Simulation summary

| Crystal | Space group | System | Functional | Remark | Result |
|---|---|---|---|---|---|
| Sr2SiS4 | P21/m | V_Si defect | r2SCAN with HSE06 band edges | further charges may be stable; By its imaginary polar vibration the perfect crystal would distort at 0 K, and these numbers are for the undistorted form | E_ZPL (hole capture, initial charge -4) 2.24 eV; E_rel (h⁺ capture at q = -4) 0.85 eV; average phonon energy for hole capture in charge state -4 21 meV; lower bound on the Huang–Rhys factor S for hole capture in charge state -4 40.0; classical barrier ΔEb for non-radiative hole capture in the -4 charge state 0.57 eV; Eem (radiative h⁺ capture, initial charge -4) 1.39 eV |
| DyFeC2 | Amm2 | dilute O_C defect | r2SCAN | 4f moments left out | solution energy referenced to the solute chemical potential at saturation 3.39 eV; ΔV 2.2 Å³ per solute atom; magnetic moment of the solute atom 0.1 μB |